Simulation summary

| Formula | Space group | Case | Method | Remark | Result |
|---|---|---|---|---|---|
| rhombohedral MoS$_{2}$ | - | yttrium incorporated on the molybdenum sublattice ($\mathrm{Y_{Mo}}$) | HSE | the carriers may be the host's own; not checked against measurements | (-1/-2) CTL above the VBM 0.66 eV; (-1/-2) CTL below the CBM 0.68 eV |
| monoclinic HfO2 | P21/c | Se on O's site, on the O site with 4 Hf neighbours at a mean 2.20 Å, net spin 0 μB at charge +4 and 1 μB at charge +3, in a metastable form at charge +3 | r²SCAN | it has rearranged away from the named sites; one charge is never the lowest (negative U); this method missed its lab check | (+4/+3) CTL above the VBM 1.72 eV; (+4/+3) CTL below the CBM 2.86 eV |
| tetragonal O$_{2}$Zr | - | interstitial chromium atom ($\mathrm{Cr_{i}}$) | G0W0@r²SCAN + r²SCAN relaxation energies | a lower state may be missing; less sure for a partly filled d or f shell; the host's gap may be too narrow; not converged with the cell's size; not checked against measurements | (+1/0) CTL above the VBM 4.71 eV |
| Mn_Zr point defect in suspended monolayer 1T-ZrS$_{2}$ | - | - | r²SCAN+rVV10 | such values missed their lab check | (+2/0) CTL above the VBM -0.26 eV; (+2/0) CTL below the CBM 1.80 eV; charge-state transition energy E(+2/0) on the absolute vacuum scale -7.06 eV |
| 3C-CSi | F$\bar{4}$3m | cobalt incorporated on the silicon sublattice ($\mathrm{Co_{Si}}$) | G0W0@r²SCAN + r²SCAN relaxation energies | less sure for a partly filled d or f shell; not converged with the cell's size; not checked against measurements | (+1/0) CTL above the VBM 1.48 eV |
| single O vacancy in a freestanding BiOCl monolayer | - | - | r²SCAN+rVV10 | such values missed their lab check | (+2/0) CTL above the VBM 1.98 eV; (+2/0) CTL below the CBM 1.22 eV; charge-state transition energy E(+2/0) on the absolute vacuum scale -5.74 eV; (0/-2) CTL above the VBM 3.26 eV; (0/-2) CTL below the CBM -0.06 eV; charge-state transition energy E(0/-2) on the absolute vacuum scale -4.45 eV |
| HfO$_{4}$Zr | Cmmm | interstitial tungsten atom ($\mathrm{W_{i}}$) | HSE | a lower state may be missing; spin-orbit coupling matters here, and is left out; less sure for a partly filled d or f shell; the carriers may be the host's own; a charge may not be stable; the host's gap may be too narrow; this method missed its lab check | (-2/-4) CTL above the VBM 5.02 eV; (-2/-4) CTL below the CBM 0.30 eV |
| hexagonal BN | - | interstitial arsenic atom ($\mathrm{As_{i}}$) | HSE | a lower state may be missing; the host's gap may be too narrow; this method missed its lab check | (-1/-2) CTL above the VBM 4.99 eV; (-1/-2) CTL below the CBM 0.52 eV |
| In-for-Si substitution in a freestanding monolayer of MoSi$_{2}$N$_{4}$ | - | - | rev-vdW-DF2 | an unsure charge correction; such values missed their lab check | (-1/-2) CTL above the VBM 2.36 eV; (-1/-2) CTL below the CBM -0.59 eV; charge-state transition energy E(-1/-2) on the absolute vacuum scale -3.22 eV |
| α-Al$_{2}$O$_{3}$ | - | interstitial iridium atom ($\mathrm{Ir_{i}}$), total magnetic moment 0 μB for q = +3 and 1 μB for q = +2, metastable configuration at q = +3 | HSE | the same atoms are lower as another defect | (+3/+2) CTL above the VBM 4.15 eV; (+3/+2) CTL below the CBM 3.96 eV |
| an extra Co atom in amorphous SiO2 | - | mean over cells' lowest sites | DD-PBE0 on r²SCAN geometries | not checked against measurements; a learned potential made the glass | (+2/+1) CTL above the VBM 5.21 eV |
| wurtzite CdS | P63mc | C on Cd's site | DD-RSH-CAM | - | (+2/+1) CTL above the VBM 1.38 eV; (+2/+1) CTL below the CBM 1.43 eV; (+1/0) CTL above the VBM 2.66 eV; (+1/0) CTL below the CBM 0.15 eV |
| O-site N dopant in a-InGaZnO$_{4}$ (3 K/ps quench) | - | oxygen site, original nearest neighbors: Ga 1.82 Å, Zn 1.91 Å, In 2.07 Å | HSE | a learned potential made the glass; not checked against measurements, and a related check on crystals missed; one site in one model | (+1/-1) CTL above the VBM 1.96 eV |
| gold adatom on a single layer of SnO in vacuum, with no substrate | - | - | dielectric-dependent range-separated hybrid r²SCAN | the defect holds the carrier little better than the perfect sheet does; such values missed their lab check | (+2/+1) CTL above the VBM 0.22 eV; (+2/+1) CTL below the CBM 5.40 eV; charge-state transition energy E(+2/+1) on the absolute vacuum scale -6.83 eV; (-1/-2) CTL above the VBM 5.25 eV; (-1/-2) CTL below the CBM 0.37 eV; charge-state transition energy E(-1/-2) on the absolute vacuum scale -1.81 eV |
| wurtzite AlN | P6$_{3}$mc | phosphorus incorporated on the nitrogen sublattice ($\mathrm{P_{N}}$) | HSE | the host's gap may be too narrow | (+2/+1) CTL above the VBM 0.55 eV; (+2/+1) CTL below the CBM 5.04 eV; (+1/0) CTL above the VBM 0.94 eV; (+1/0) CTL below the CBM 4.66 eV |
| beta-N$_{4}$Si$_{3}$ | - | aluminum incorporated on the silicon sublattice ($\mathrm{Al_{Si}}$) | r²SCAN with HSE06 band edges | the host's gap may be too narrow; this method missed its lab check | (0/-1) CTL above the VBM 0.87 eV; (0/-1) CTL below the CBM 4.90 eV |